Simulation summary

## Hf$_4$NiIr (I422, No. 97)
r2SCAN results
remark: the magnetic order is undecided
net moment: 0.08 μB per atom

## Sb$_6$O$_8$S (R$\bar{3}$, No. 148)
HSE06 results
net moment: 0.00 μB per atom

## double perovskite strontium zinc tungstate (P2$_1$/c, No. 14)
r2SCAN results
net moment: 0.00 μB per atom

## CdZn4S5 (I-4)
r2SCAN+rVV10 results
net moment: 0.00 μB per atom

## Sc$_4$RuCu$_3$ (Im$\bar{3}$m, No. 229)
r2SCAN results
net moment: 0.00 μB per atom

## Sc2MgAl5 (P4/mmm)
r2SCAN results
net moment: 0.00 μB per atom

## NaAuPb$_2$ (Cmcm, No. 63)
r2SCAN results
net moment: 0.00 μB per atom

## Hf$_3$O (R$\bar{3}$c, No. 167)
r2SCAN results
net moment: 0.00 μB per atom

## TaNb$_2$W$_2$ (I4/mmm, No. 139)
r2SCAN results
net moment: 0.00 μB per atom

## Mn$_5$Rh$_6$Al (Cmmm, No. 65)
r2SCAN results
net moment: 0.00 μB per atom

## RbTlSe$_3$ (Cmc2$_1$, No. 36)
r2SCAN+rVV10 results
net moment: 0.00 μB per atom

## Cd$_3$ZnS$_4$ (P$\bar{4}$3m, No. 215)
r2SCAN results
net moment: 0.00 μB per atom